formula; system; theory; remark; Ge-Si bond length (min) [Å]; d_max(Ge–Si) [Å]; Ge–Mo bond length to the adsorbate [Å]
Si0.5Ge0.5(100)-(2×1), with one H on each dimer atom; "surface Ge atom (bonded to 3 Si, and to Mo of the adsorbate; level with the adsorbate-free surface's top heavy atom) beside reacted MoO2Cl2 (split into Cl2HMoO (with H from the slab, on Ge) and O (on Si)), coverage 0.82 per nm²"; r2SCAN+rVV10; "one random arrangement of the alloy; other products may be lower"; 2.41; 2.45; 2.63